Simulation summary

r2SCAN gives a Si dangling bond with back-bonds to two Si and one O near the interface between SiO$_2$ and Si$_{0.75}$Ge$_{0.25}$(001) pseudomorphic to Si (depth in Si$_{0.75}$Ge$_{0.25}$ = 0.8 Å, relative to interface 2) (remark: one site in one model; one charge is only metastable; the same calculation in HSE06 failed its lab check on Si and SiC) an ε(0/-1) − E$_{VBM}$, Si$_{0.75}$Ge$_{0.25}$ of 0.90 eV.
TASK predicts that a Si dangling bond (backed by two Ge and one Si) with added S near the interface of HfO2/SiO2 on Si0.75Ge0.25(001) strained to Si (0.6 Å into the Si0.75Ge0.25 from interface 4, the lower (001) face of Si0.75Ge0.25 against SiO2) (remark: one site in one model; a metastable level in HSE06; a lower structure may be missing; the passivant also bonds to other atoms; the same calculation in HSE06 missed its lab check) has an ε(+1/0) − E$_{VBM}$, Si$_{0.75}$Ge$_{0.25}$ of 0.01 eV.
HISS gives interstitial H near the interface of pseudomorphic Si on Si0.75Ge0.25(001) (8.2 Å into the Si0.75Ge0.25 from interface 1, bonded to 2 Si at charge +1, bonded to 1 Si at charge -1) (remark: one site in one model; a metastable level in HSE06; the same calculation in HSE06 missed its lab check) an ε(+1/0) − E$_{VBM}$, Si$_{0.75}$Ge$_{0.25}$ of 0.99 eV and an ε(0/-1) − E$_{VBM}$, Si$_{0.75}$Ge$_{0.25}$ of 0.55 eV.